Simulation summary

HSE06 ΔSCF predicts that a Si atom (bonded to 1 H at 1.51 Å, 3 O at 1.66 to 1.76 Å and 1 N at 1.92 Å; bonded to the added H; 2.0 Å into the amorphous SiO2 from the interface at the Si face (0001) of 4H-SiC) at interstitial H (charge -1; 3.1 Å into the amorphous SiO2 from the interface at the Si face (0001) of 4H-SiC) in a stack of nitrided SiO2 on the 4H-SiC{0001} faces (remark: atoms' shifts narrowly missed their lab check; one small model of the interface; the frozen core made Si's shifts 12% too large in test molecules) has a defect-induced shift in the Si 2p binding energy of the same atom of -1.50 eV.